According to r2SCAN meta-GGA, trigonal NaAgPtF6 (P-31c) has an E above hull of 10 meV per atom, a cohesive energy per atom of 3.52 eV/atom, a calculated density of 5.53 g/cm^3 and a SOC-corrected formation energy of -1.883 eV/atom.

According to r2SCAN meta-GGA, CaCu2In5 (Immm) has a (ρλ)_max (worst transport axis) of 22.8 ×10⁻¹⁶ Ω m².

According to r2SCAN meta-GGA, monoclinic Y2MgRhO6 (P21/c) has a critical temperature for antiferromagnetic order of 40 K, a T_MF of 52 K, a Weiss constant θ of 12 K, a magnon bandwidth of 36 meV, a max. magnon speed of 9.4 km/s and a minimum magnon velocity v_min of 4.7 km/s.

According to r2SCAN meta-GGA, trigonal Pt2AuSn6 (P-31m) (remark: metallic, and in good metals electrons carry most of the heat) has a B/G ratio of 5.47, a longitudinal wave speed c_L of 3.21 km/s, a shear wave velocity of 1.23 km/s, a Debye sound velocity v_D of 1.39 km/s, a Debye temp. of 142 K and a minimal lattice thermal conductivity (k_min) of 0.37 W/(m·K).

According to r2SCAN meta-GGA, monoclinic BaCa5Au6 (P2/m) has a second-order elastic constant C44 of 15.1 GPa, a second-order elastic constant C55 of 18.7 GPa, a second-order elastic constant C66 of 20.3 GPa, a second-order elastic constant C15 of -0.3 GPa, a second-order elastic constant C25 of 0.1 GPa and a second-order elastic constant C35 of 0.2 GPa.

According to r2SCAN meta-GGA, tetragonal SrCu2SiS4 (I-42m) has a V/N of 19.7 Å3/atom.

According to r2SCAN meta-GGA, tetragonal HgZn(SCN)4 (I-4) has an energy separation between the two highest valence bands of 0.11 eV.

At the r2SCAN meta-GGA level, tetragonal CaY2GeC (P4/mmm) shows a bare intraband plasma frequency ħω_p of 1.51 eV, a minimum unscreened plasma energy over polarizations of 1.44 eV, a lowest-energy plasmon of 8.24 eV, a solar absorptance at zero transmittance of 58 %, a VLT (10 nm film) of 33 % and a width of the hyperbolic region of 0.00 eV.